DFT results

crystal & case & functional & remark & quadrupole coupling constant C_Q of ¹¹⁵In [MHz] & asymmetry parameter of the nuclear quadrupole interaction \\
\hline
a-InGaZnO4 & In atom (with a share of the trapped electrons; neighbours O at 2.10, 2.16, 2.25 and 2.26 Å; nearest metal Ga at 2.63 Å; 1.86 Å from the defect) at an O vacancy (charge 0; the missing O was bonded to 2 In and 1 Ga; nearest metals Ga at 1.7 Å, In at 1.9 Å, In at 2.7 Å, In at 3.5 Å and In at 3.6 Å) & DFT-r2SCAN & such values missed their lab check, which had only other elements; a learned potential made the glass & -240 & 0.60 \\